At the HSE06 level, the (110) surface of Cs5HF4 (space group I4/m) (13.4 Å film) shows an electron affinity of 0.51 eV.
At the HISS level, the (100) surface plane of avogadrite (KBF₄) (space group Pnma, no. 62) (8.6 Å thick film) shows an electron affinity of 0.58 eV.
At the WC level, the (010) surface plane of ordered Mg₀.₅Zn₀.₅Se (space group Pmc2₁, no. 26) (21.3 Å thick film) shows an electron affinity of 4.00 eV.
According to HSE06+D3(BJ), a sheet of RhTeCl (space group C2/m) (3 layers) has an electron affinity of 4.21 eV.